Simulation summary

r2SCAN predicts that an O atom (bonded to 2 In and 1 Ga; 2.69 Å from the defect) at an O vacancy (charge 0; the missing O was bonded to 1 In and 2 Ga; nearest metals Ga at 1.5 Å, In at 1.7 Å, Ga at 2.5 Å, Zn at 3.3 Å and In at 3.4 Å) in amorphous InGaZnO4 of low density (5.53 g/cm³) (remark: not checked against measurements; a learned potential made the glass; with the core hole its sign may differ) has an initial-state ΔBE(O 1s) vs. the O mean in the defect-free film of 0.06 eV and a ΔE_B(O 1s, initial state) with respect to the same site in the defect-free cell of -0.33 eV.

r²SCAN+rVV10 predicts that O3 on dried a-SiO2, free OH density 1.4 × 10¹⁴ cm⁻², with strained, exposed Si (coverage 0.69 per nm², intact) (remark: one small patch, and a learned potential made the glass; the surface is metastable, as it has a lower form) has a shortest interfacial O-Si bond, adsorbate O to substrate Si of 1.75 angstrom and a largest change in O-O bond length on adsorption of 0.200 angstrom.